Ca₆PdGe₂ [P6̄2m] by r²SCAN -> electric field gradient Vzz at Pd 5.93 ×10²¹ V/m², Pd-site field-gradient asymmetry parameter 0.00, size of the Pd NMR quadrupolar coupling CQ 94.6 MHz, highest pure quadrupole resonance frequency of palladium 28.4 MHz, electric field gradient Vzz at Ge 2.46 ×10²¹ V/m², Ge-site field-gradient asymmetry parameter 0.00
α-TiPd by r2SCAN0 -> ΔEf -0.60 eV per atom